First-principles data

Formula	Case	Functional	Remark	Transition-state energy relative to the neutral site plus a free H atom [eV]
O vacancy near the SiO2/GaN interface, polar faces of GaN	3.0 Å into the amorphous SiO2 from interface 1, the Ga face, (0001), of GaN against SiO2, total charge 0, reaction: among the atoms of Si-Si + a free H atom, a step that breaks Ga-O and forms Si-H	RPBE	one path at one site in one model; a more direct path may be much lower; a doubtful saddle; no saddle lies above both ends; not checked against measurements	-0.81